Calculated properties

HSE06 gives an In vacancy near the interface of HfO2 on In-terminated InAs(001) (6.7 Å into the InAs from interface 2, the lower cation-terminated (001) face of InAs against HfO2, at a site bonded to 4 As) (remark: one site in one model; a metastable level; a broken-symmetry spin state; this method missed its lab check) an E_T,vert(-1→-2) − E_V(InAs) of 0.59 eV, a Franck-Condon shift in the final state of the -1 → -2 charge transition of 0.37 eV, an E_T,vert(-2→-1) − E_V(InAs) of 0.02 eV, a Franck-Condon shift in the final state of the -2 → -1 charge transition of 0.19 eV and a mass-weighted structural difference between the equilibrium geometries in charge states -1 and -2 of 5.5 amu^½ Å.